DFT results

| Crystal | System | Functional | Remark | Energy of mixing from TiCrCl6 and TiCrBr6 as such sheets [meV/atom] |
|---|---|---|---|---|
| TiCrBr₃Cl₃ | 2D sheet | PBEsol | doubtful: the cell and its end members may not have kept one structure | 1.086 |